- bare Cu(111) surface, O atom (bonded to C, and to Cu of the surface) of intact adsorbed EtCOOH, areal coverage of 1.14 per square nanometer: r2SCAN+rVV10 O–C bond length 1.23 Å, O–Cu bond length to the surface 2.06 Å, vertical offset Δz from the highest non-H atom of the pre-adsorption surface 2.1 Å
- Si(100)-(2×1), with one H on each dimer atom, O atom (in CO; bonded to C) of reacted CO (inserted into a surface Si-Si bond), coverage 0.85 per nm²: r2SCAN ΔSCF on r2SCAN+rVV10 geometries (remark: not checked against measurements; other products may be lower; less sure, as electrons probably drifted into a level that the hole pulls down) O 1s core-level shift with respect to C-bound O in gaseous CO -7.11 eV, electronic relaxation part of the oxygen 1s XPS shift, referenced to O attached to C in CO vapour -4.76 eV
- InGaZnO4 (space group P2/m, No. 10), N at an interstitial site, cation-ordered structure, total magnetic moment 0 μB for q = +3 and 1 μB for q = +2: r2SCAN meta-GGA (remark: a lower electronic state was found; an unsure charge correction; such values missed their lab check) structural relaxation energy of the q = +3 state from the atomic positions of the q = +2 state 0.96 eV, Huang–Rhys factor S for relaxation in charge state +3 from the geometry of charge state +2 29, 1D effective phonon energy ħΩ, charge +3, +3/+2 CCD 28 meV, structural relaxation energy of the q = +2 state from the atomic positions of the q = +3 state 1.28 eV, Huang–Rhys factor S for relaxation in charge state +2 from the geometry of charge state +3 38, 1D effective phonon energy ħΩ, charge +2, +3/+2 CCD 29 meV
- gaseous HfO⁺, doublet, cation of: hafnium monoxide: ωB97X-D3(BJ) ZPE 0.066 eV, ω_harm 1069 cm-1